Calculations on the indium-copper pair (In(Zn)–Cu(Zn)) in ZnO (in its lowest form at each charge) with DFT-HSE06 (remark: a doubtful electronic state; it may have changed its form; not checked against measurements) yield a formation enthalpy change of the defect in charge state +1 with -2% equibiaxial strain in the (001) plane, Fermi energy at the valence-band edge of 193 meV. With DFT-HSE06, we obtain for the nitrogen-magnesium pair (N(O)–Mg(Al)) in rhombohedral LaAlO3 (in its lowest form at each charge) (remark: rough, as the host's stress is far from linear; it may have changed its form; not checked against measurements) a formation enthalpy change of the defect in charge state +2 with -2% equibiaxial strain in the (001) plane, Fermi energy at the valence-band edge of 1012 meV. With DFT-HSE06, we obtain for C on O's site next to La on Zr's site in monoclinic ZrO2 (P21/c) (in its lowest form at each charge) (remark: it may have changed its form; not checked against measurements) a formation enthalpy change of the defect in charge state -1 with -2% equibiaxial strain in the (001) plane, Fermi energy at the valence-band edge of 457 meV.